First-principles data

cluster of 4 Sn atoms on α-cristobalite SiO2(101) terminated by 2.4 OSi(CH3)3 and 2.4 OH groups per square nanometer, lowest form found, unreacted with the surface by HSE06+D3(BJ)//r2SCAN+rVV10 (remark: the same calculation in r2SCAN+rVV10 missed its lab check; an atom lies within the surface; may include a change of the surface itself; includes the cost of raising sunken adatoms to the surface) → E_b/n relative to isolated adatoms (positive = attractive) 1.66 eV
a 5-atom Ag cluster on hydroxylated monoclinic HfO2(-111), with 2.3 terminal OH and 2.3 bridging OH per nm², lowest form found, unreacted with the surface by DFT (PBEsol) (remark: the same calculation in r2SCAN+rVV10 missed its lab check) → E_b/n relative to isolated adatoms (positive = attractive) 1.19 eV, detachment energy of one atom to an isolated adatom 1.20 eV, per-atom energy with the bulk metal as zero 1.26 eV, cluster binding energy per atom with respect to atoms in vacuum (> 0 if bound) 1.83 eV, energy cost of dividing into two surface-bound clusters with 3 and 2 atoms 1.04 eV
W_3 supported on Si(100)(2×1)-H, two H per dimer (one on each dimer atom), lowest form found, including any reaction with the surface by r2SCAN+rVV10 (remark: this method missed its lab check; an atom lies within the surface; includes the cost of raising sunken adatoms to the surface; it reacts with the surface, and a lower structure may well be missing) → E_b/n relative to isolated adatoms (positive = attractive) 0.84 eV
6-atom Ru nucleus on F-covered α-Al2O3(0001) with an areal density of 15.3 bridging F atoms per nm², lowest form found, unreacted with the surface by DFT (PBEsol) (remark: the same calculation in r2SCAN+rVV10 missed its lab check) → E_b/n relative to isolated adatoms (positive = attractive) 4.30 eV, detachment energy of one atom to an isolated adatom 5.79 eV, per-atom energy with the bulk metal as zero 3.45 eV, cluster binding energy per atom with respect to atoms in vacuum (> 0 if bound) 4.31 eV, energy cost of dividing into two surface-bound clusters with 4 and 2 atoms 6.74 eV, energy cost of dividing into two surface-bound clusters with 3 and 3 atoms 7.76 eV